Simulation summary

When Co₃Fe₂Mn₅ (space group P4/mmm) (+2% isotropic strain within the (100) plane) is calculated with SOGGA, the spin polarisation near the Fermi level is 77.81 % and the largest spin moment on one atom is 2.693 μB.

We ran DFT-PBEsol on cubic perovskite NiBaO₃ (at the lattice parameters of SrNiO₃) (remark: doubtful) and found that its spin polarisation near the Fermi level is -56.31 %.

When CeSF (space group P6₃/mmc) is calculated with DFT-PBEsol, the spin polarisation near the Fermi level is 96.39 % and the largest spin moment on one atom is 0.872 μB.

We ran rMS-RPBEl on GaCoF6 (space group R-3) and found that its spin polarisation near the Fermi level is -100 % and its largest spin moment on one atom is 3.197 μB.